Calculated properties

DFT-HSE06 gives the Mg_Ga defect near the Al2O3-on-GaN(0001) interface (distance from interface 1 3.5 Å, within GaN, (0001) Ga-face in contact with Al2O3) (remark: one site in one model; involves a charge at which the stack's own anions bond to each other; this method missed its lab check) a transition level above valence band of GaN (+1/-1) of 0.45 eV.
HISS predicts that a V_N–H pair near the Si3N4/GaN heterointerface on the polar faces (1.2 Å inside the a-Si3N4 layer, measured from interface 1 with the Ga-face (0001) of GaN) (remark: one site in one model; a metastable level in HSE06; the passivant doesn't stay bonded at the defect; the same calculation in HSE06 missed its lab check) has a transition level above valence band of GaN (+2/+1) of 2.64 eV.